First-principles data

When Cu2Ni3Sn2 [Cm] (+1.2% biaxial strain in the (100) plane) is calculated with PET-OMAD-S (machine-learned potential), the V/N is 14.6 Å^3/atom.
We ran PBEsol on Al2S3 [Cc] (on the lattice of Al2Se3) and found that its average distance from each atom to its closest neighbor is 2.251 angstrom and its average distance from the S site to its first coordination shell is 2.306 angstrom.